Computed values

Pb7Se3Te4 in R-3m, R-3m site ordering, fraction of unlike pairs = 29% | DFT (PBEsol) | calculated E_gap: 0.43 eV